DFT results

According to LDA, triclinic Mg3BeP2N6 (No. 1) has a directionally averaged hole effective mass (harmonic mean) of 1.254 m0 and an E_mix (ref. Mg2PN3 and Be2PN3, both Cmc21) of 37.91 meV per atom.
According to LDA, rhombohedral Rb3YI6 (No. 148) (remark: doubtful) has a directionally averaged hole effective mass (harmonic mean) of 0.842 m0.
At the rVV10 level, monoclinic C2MgN2S2 (No. 14) (remark: doubtful) shows a directionally averaged hole effective mass (harmonic mean) of 2.251 m0.
At the BEEF-vdW level, monoclinic MgCdZn2S4 (No. 8) shows a directionally averaged hole effective mass (harmonic mean) of 0.473 m0 and an E_mix (ref. CdZnS2 and MgZnS2, both Cm) of 1.857 meV per atom.
According to r²SCAN, In2Al3As2Sb3 (Imm2) has a directionally averaged hole effective mass (harmonic mean) of 0.165 m0.
According to mTASK, monoclinic Na2AcYSe4 (No. 10) has a directionally averaged hole effective mass (harmonic mean) of 0.836 m0.
At the optB88-vdW level, tetragonal CuMgZnAlS4 (No. 82) shows a directionally averaged hole effective mass (harmonic mean) of 0.955 m0.
According to r²SCAN, orthorhombic Zn3STe2 (No. 21) has a directionally averaged hole effective mass (harmonic mean) of 0.348 m0.
According to r2SCAN+D3(BJ), LaHBrI (P63mc) has a directionally averaged hole effective mass (harmonic mean) of 1.371 m0.
At the GGA-PBEsol level, monoclinic lead metaniobate (No. 12) shows a directionally averaged hole effective mass (harmonic mean) of 0.721 m0, a Voigt–Reuss–Hill shear modulus of 43.78 GPa, an aggregate Young's modulus Y (VRH) of 113.9 GPa, an isotropic Poisson ratio (VRH) of 0.301 and a polycrystalline longitudinal sound velocity of 5.001 km s⁻¹. In experiments on PbNb2O6 (phase not stated), the Young's modulus is 29 GPa (ceramic, 298 K). In experiments on PbNb2O6 (Amm2), the longitudinal speed of sound is 2.75 km/s (ceramic, thickness direction of transducer element).
At the GGA-PBEsol level, tetragonal Mg2HgZnSe4 (No. 115) shows a directionally averaged hole effective mass (harmonic mean) of 0.290 m0, a Voigt–Reuss–Hill shear modulus of 16.69 GPa, an aggregate Young's modulus Y (VRH) of 45.25 GPa, a C11 of 80.68 GPa and a C12 of 30.49 GPa.
At the LAK level, monoclinic AcLaTl2S4 (No. 10) shows a directionally averaged hole effective mass (harmonic mean) of 0.464 m0.
At the GGA-PBEsol level, Ag2SiS3 (Cmc21) shows a directionally averaged hole effective mass (harmonic mean) of 0.745 m0, a Voigt–Reuss–Hill shear modulus of 17.54 GPa, an aggregate Young's modulus Y (VRH) of 48.24 GPa, an isotropic Poisson ratio (VRH) of 0.375 and a polycrystalline longitudinal sound velocity of 4.377 km s⁻¹.
At the r2SCAN+D3(BJ)-ATM level, NaGeCl3 (R3c) shows a directionally averaged hole effective mass (harmonic mean) of 1.188 m0.
According to r2SCAN+SOC, Cs4H3F (I4/mmm) has a directionally averaged hole effective mass (harmonic mean) of 0.714 m0.
According to r²SCAN, BeAl2Se4 (I-4) (remark: doubtful) has a directionally averaged hole effective mass (harmonic mean) of 0.508 m0.
At the TASK level, tetragonal PbZnHg2S4 (No. 121) shows a directionally averaged hole effective mass (harmonic mean) of 0.764 m0.
According to vdW-DF-C09, Cd2HgZn3Se6 (P3m1) has a directionally averaged hole effective mass (harmonic mean) of 0.176 m0.
According to GGA-PBEsol, orthorhombic BaAg2HfSe4 (No. 23) has a directionally averaged hole effective mass (harmonic mean) of 0.276 m0, a Voigt–Reuss–Hill shear modulus of 9.40 GPa, an aggregate Young's modulus Y (VRH) of 25.93 GPa, an isotropic Poisson ratio (VRH) of 0.379, a polycrystalline longitudinal sound velocity of 2.717 km s⁻¹ and an isotropic aggregate V_S of 1.200 km s⁻¹.
According to vdW-DF2, orthorhombic Cs4CuBr3 (No. 65) (remark: doubtful) has a directionally averaged hole effective mass (harmonic mean) of 2.897 m0.
According to TM, tetragonal RbKNa2Se2 (No. 99) (remark: doubtful) has a directionally averaged hole effective mass (harmonic mean) of 1.266 m0.
At the r²SCAN level, rhombohedral SrPbSe2 (No. 166) shows a directionally averaged hole effective mass (harmonic mean) of 0.368 m0.
According to GGA-PBEsol, orthorhombic Ga3PAsSb (No. 21) (remark: doubtful: the gap is so narrow that the bands may be inverted) has a directionally averaged hole effective mass (harmonic mean) of 0.061 m0.
At the GGA-PBEsol level, rhombohedral PbGe4SiN8 (No. 160) (remark: doubtful) shows a directionally averaged hole effective mass (harmonic mean) of 0.727 m0.